Computed values

Crystal; System; Functional; Remark; Formation energy of the defect in charge state -1 relative to the same site passivated by hydrogen [eV]
an O dangling bond (backed by one Ge) near the interface of GeO2 on Ge(111); 5.3 Å into the amorphous GeO2 from interface 2, Fermi level at the VBM of Ge, against H2 molecules; DFT (r2SCAN); "one site in one model; not checked against measurements"; 2.12